Calculated properties

Formula; Symmetry; System; Method; Remark; Result
cubic Mg2ScAg; F-43m, no. 216; -; AM05+SOC; -; "N(E) within ~0.2 eV of EF 0.604 states/eV per atom; average Fermi velocity 3.963 10⁵ m/s"
α-ThSi2-type LaSi2; I41/amd; -; rMS-RPBEl; -; N(E) within ~0.2 eV of EF 0.442 states/eV per atom
CoPt5; P-62m; -; DFT-HSE06; doubtful: the run may have ended in a false, metastable or unconverged electronic or spin state; "N(E) within ~0.2 eV of EF 0.714 states/eV per atom; spin polarisation in the vicinity of the Fermi level -61.81 %; largest atomic spin magnetic moment 2.532 Bohr magnetons"
trigonal Pb2ZnSSe2; P-3m1, no. 164; -; DFT (LDA); -; N(E) within ~0.2 eV of EF 0.029 states/eV per atom
orthorhombic NbWCN; Amm2, no. 38; -; DFT-PBEsol; -; N(E) within ~0.2 eV of EF 0.131 states/eV per atom
cubic MgCaAuAg; F-43m, no. 216; -; DFT-r2SCAN; -; "N(E) within ~0.2 eV of EF 0.434 states/eV per atom; average Fermi velocity 8.652 10⁵ m/s; Drude plasma energy ħω_p averaged over directions 6.584 eV; direction-averaged ρλ 10.72 10⁻¹⁶ Ω m²"
orthorhombic VCu; Pmma, no. 51; -; DFT-r2SCAN; -; "N(E) within ~0.2 eV of EF 0.736 states/eV per atom; average Fermi velocity 3.542 10⁵ m/s; Drude plasma energy ħω_p averaged over directions 4.898 eV; direction-averaged ρλ 9.126 10⁻¹⁶ Ω m²"
orthorhombic Ir2PdLi3; Cmmm, no. 65; lattice fixed to that of Ir2PdZn3; r2SCAN+rVV10; -; N(E) within ~0.2 eV of EF 0.840 states/eV per atom
cubic CaCu4In; F-43m, no. 216; -; LDA (VWN); -; N(E) within ~0.2 eV of EF 0.473 states/eV per atom
orthorhombic CuAsS; Pmn2_1, no. 31; -; DFT-HSE06; -; N(E) within ~0.2 eV of EF 0.262 states/eV per atom
NbMoCuAl3; R3m; -; DFT-HSE06; -; N(E) within ~0.2 eV of EF 0.250 states/eV per atom
VNiSi; C2/m; -; DFT-r2SCAN; -; "N(E) within ~0.2 eV of EF 0.700 states/eV per atom; Drude plasma energy ħω_p averaged over directions 2.995 eV; direction-averaged ρλ 15.00 10⁻¹⁶ Ω m²"
tetragonal Mg2TiRh4In; P4/mmm, no. 123; -; DFT-PBEsol; doubtful: the average over energy may be far from the value at the Fermi level itself, and can even change the other way; N(E) within ~0.2 eV of EF 0.235 states/eV per atom
tetragonal LaNiBi2; P4/nmm, no. 129; -; TASK; -; N(E) within ~0.2 eV of EF 0.628 states/eV per atom
monoclinic TaPtGe; P2_1/m, no. 11; lattice fixed to that of VPtGe; DFT-PBEsol; -; N(E) within ~0.2 eV of EF 0.335 states/eV per atom
bcc barium; -; -; DFT (LDA); -; "N(E) within ~0.2 eV of EF 1.260 states/eV per atom; average Fermi velocity 4.024 10⁵ m/s"
Ta2ZrCN2; P3m1; -; DFT-HSE06; -; "N(E) within ~0.2 eV of EF 0.320 states/eV per atom; G_Hill 172.5 GPa; Young's modulus E in the Hill approximation 438.6 GPa; elastic stiffness coefficient c11 536.9 GPa; elastic stiffness coefficient c12 181.7 GPa; elastic stiffness coefficient c13 239.5 GPa"
NbRuIrCo; Pmmm; at 3 GPa; MGGAC; -; "N(E) within ~0.2 eV of EF 0.707 states/eV per atom; average Fermi velocity 4.499 10⁵ m/s"
tetragonal LaAgAu2; I4/mmm, no. 139; lattice fixed to that of LaRhAu2; WC+SOC; -; "N(E) within ~0.2 eV of EF 0.641 states/eV per atom; average Fermi velocity 4.508 10⁵ m/s"
tetragonal BaPt2As; I-42d, no. 122; under 1 GPa; DFT-r2SCAN; doubtful; N(E) within ~0.2 eV of EF 0.270 states/eV per atom
tetragonal Pb2SnSiAs4; I-4, no. 82; lattice fixed to that of Cd2SnSiAs4; DFT-r2SCAN; -; N(E) within ~0.2 eV of EF 0.241 states/eV per atom
TiMoN2; Amm2; -; HISS; -; N(E) within ~0.2 eV of EF 0.087 states/eV per atom
orthorhombic La2Al3Si; Pmm2, no. 25; -; OFR2; doubtful; N(E) within ~0.2 eV of EF 0.367 states/eV per atom
Heusler Rh2CuSn; Fm-3m, no. 225; -; DFT-r2SCAN; -; "N(E) within ~0.2 eV of EF 0.383 states/eV per atom; average Fermi velocity 5.415 10⁵ m/s; G_Hill 72.84 GPa; Young's modulus E in the Hill approximation 194.8 GPa; elastic stiffness coefficient c11 252.7 GPa; elastic stiffness coefficient c12 172.7 GPa"